Computed values

Within r2SCAN, a rhodium substitutional on zirconium (Rh_{Zr}) in monoclinic ZrO2 (q = -3) is found to have a Bader charge on a single Zr atom at 4.1 Å from the defect centre of 2.63 e.